Simulation summary

| crystal | case | method | remark | result |
|---|---|---|---|---|
| amorphous 10:1:1 indium-gallium-zinc oxide | O atom (bonded to 3 In; 3.38 Å from the defect) at interstitial H (charge -1; as H on metal; nearest metals Ga at 1.6 Å, In at 2.9 Å, In at 3.1 Å, Zn at 3.2 Å and In at 3.3 Å) | r²SCAN | such values missed their lab check; a learned potential made the glass; the structure isn't a minimum in HSE06; usually not the lowest form at this charge | ¹⁷O quadrupolar coupling constant C_Q 3.12 MHz; quadrupole asymmetry parameter η 0.38 |
| Si(111) with CH₃ chemisorbed on all top-layer Si atoms, one per atom | F atom (bonded to Si of the surface) of reacted F2 (split into CH3F (with CH3 from the slab, with no bond to the surface) and F (on Si)), at a coverage of 0.87/nm² | HSE06 ΔSCF on r²SCAN+rVV10 geometries | not checked against measurements; other products may be lower | ΔBE(F 1s) vs. F bonded to F in F₂(g) -7.36 eV |